Q: What does LAK on r2SCAN geometries give for Si-doped MgZnO2 (Pmc2₁), 12.5% Si_Mg, 2.6×10²¹ cm⁻³ (ordered alloy supercell, periodic charge-neutral doping, pristine r2SCAN lattice constants, SOC not included) (remark: the same calculation in HSE06 missed its lab check)?
A: The optical effective mass of the electrons is 0.866 m_e and the unscreened plasma energy is 2.90 eV.

Q: What does LAK on r2SCAN geometries give for GaSb (F-43m) at 6.25% Ge occupancy of the Ga site (1.1×10²¹ Ge atoms per cm³) (periodically repeated neutral impurity, at the pure host's r2SCAN+rVV10 lattice constants, SOC not included) (remark: the same calculation in HSE06 missed its lab check; the mass is rough, as the band is strongly mixed; the sampled k-points may miss some valleys)?
A: The optical effective mass of the electrons is 0.213 m_e and the unscreened plasma energy is 2.67 eV.